Li2S3 (Cmc21) by r²SCAN+D3(BJ) => average electron effective mass 0.62 m0
W4S5Se3 (Pm), +0.5% biaxial strain in the (001) plane by GFN1-xTB (tight binding) => average electron effective mass 0.57 m0
Br3 Cl1 Na4 (Pm3̄m, #221), +1% biaxial strain parallel to (001) by r²SCAN => average electron effective mass 0.35 m0
Cd1 Ga4 Se8 Zn1 (C2, #5), using the ZnCdAl₄Se₈ cell parameters by PBEsol => average electron effective mass 0.13 m0
Mo2 S3 Se1 (P2₁/m, #11) by optB88-vdW (remark: doubtful) => average electron effective mass 0.79 m0
Li1 O6 Rb1 Ta2 (R3m, #160) by PBEsol => average electron effective mass 0.58 m0
Hg1 Mg3 S1 Te3 (Pmm2, #25), -0.5% axial strain in the [100] direction by vdW-DF2 => average electron effective mass 0.16 m0
GaFe3O6 (R3) by PBEsol (remark: doubtful) => average electron effective mass 3.60 m0
Al4 S2 Se1 Te1 (P3m1, #156) by rVV10 => average electron effective mass 0.63 m0
Zn5S3SeTe (Imm2), -0.5% biaxial strain in the (001) plane by PBEsol => average electron effective mass 0.13 m0
α-GaPO4 (P3121), +2.4% biaxial strain in the (0001) plane by LDA => average electron effective mass 0.55 m0
YScAlN3 (Cmmm) by PBEsol (remark: doubtful: the gap is so narrow that the bands may be inverted) => average electron effective mass 0.16 m0
Bi4 Se3 Te3 (Pm, #6) by LDA => average electron effective mass 0.12 m0
Ag1 Au1 Bi2 K4 (C2/m, #12) by LDA (VWN) => average electron effective mass 0.20 m0
W3MoS8 (P-6m2), +1.5% shear strain between [1-100] and [0001] by PBE+D3(BJ) (remark: doubtful) => average electron effective mass 0.57 m0
tungsten telluride, 2D form by PBE => average electron effective mass 0.32 m0